Simulation summary

- Zn₂P₂Se₆ (space group #12): r2SCAN+rVV10 and r2SCAN frequency of the strongest IR mode 434 cm-1, band strength A of the most intense IR absorption 572 km/mol, total IR intensity 2178 km/mol, highest longitudinal-optic (LO) polar mode frequency 452 cm-1
- cesium vanadium fluoride (Cs₂VF₆) (space group #71): r2SCAN+U and HSE06 frequency of the strongest IR mode 598 cm-1, band strength A of the most intense IR absorption 568 km/mol, total IR intensity 2094 km/mol, highest longitudinal-optic (LO) polar mode frequency 660 cm-1
- MoDyO₄Cl (space group #12): DFT (r2SCAN) frequency of the strongest IR mode 771 cm-1, band strength A of the most intense IR absorption 1482 km/mol, total IR intensity 5339 km/mol, highest longitudinal-optic (LO) polar mode frequency 1003 cm-1
- PtSnS4 (space group P2/m): r2SCAN+rVV10 and r2SCAN frequency of the strongest IR mode 262 cm-1, band strength A of the most intense IR absorption 373 km/mol, total IR intensity 1354 km/mol, highest longitudinal-optic (LO) polar mode frequency 346 cm-1
- CdI2-type SiS2 (space group P-3m1): r2SCAN+rVV10 and r2SCAN frequency of the strongest IR mode 353 cm-1, band strength A of the most intense IR absorption 1787 km/mol, total IR intensity 1878 km/mol, highest longitudinal-optic (LO) polar mode frequency 592 cm-1
- calcium lanthanum titanium oxide (CaLa₂TiO₆) (space group #14): DFT (r2SCAN) frequency of the strongest IR mode 346 cm-1, band strength A of the most intense IR absorption 1419 km/mol, total IR intensity 11797 km/mol, highest longitudinal-optic (LO) polar mode frequency 654 cm-1
- C3H5N5O3Zn (space group Cc): r2SCAN+rVV10 and r2SCAN frequency of the strongest IR mode 3318 cm-1, band strength A of the most intense IR absorption 908 km/mol, total IR intensity 12409 km/mol, highest longitudinal-optic (LO) polar mode frequency 3462 cm-1
- SrCd2Sb2 (space group P-3m1): r2SCAN+rVV10 and r2SCAN frequency of the strongest IR mode 136 cm-1, band strength A of the most intense IR absorption 687 km/mol, total IR intensity 1059 km/mol, highest longitudinal-optic (LO) polar mode frequency 164 cm-1